Calculated properties

TaMoCo10 in R-3, no. 148 by EAM (force field) => softest optical mode frequency at q = 0 (negative if unstable) 72.83 cm^-1
PdMn in P4/mmm, no. 123 by r²SCAN => v_t (polycrystal) 2.593 km/s, Debye temperature from elastic wave velocities 350.7 K
HfZrSe2Te2 in Cm by r2SCAN+D3(BJ) => enthalpy of formation -1.29 eV/atom
HfAlGe in Cmcm, no. 63, under biaxial strain of +0.75% in the (001) plane by PET-OMat-S (machine-learned potential) => V/N 18.2 A^3/atom
Mo3MnSe8 in R-3m, no. 166, keeping the Cr3MnSe8 lattice by HSE06 (remark: doubtful) => magnetic moment per atom 0.07 Bohr magnetons per atom
Hf4Nb4Mo in I4/mmm, no. 139, uniaxial strain ε = +1.2% along [100] by PBEsol => V/N 18.9 A^3/atom
Mg6Te5Se in C2/m, no. 12, shear strain of +2.4% between the [001] and [010] directions by M05 => calculated energy band gap 1.93 eV
ScCuNiGe2 in I-4m2 by PBEsol+SOC => electronic density of states near the Fermi level (within about 0.2 eV) 0.418 states/eV per atom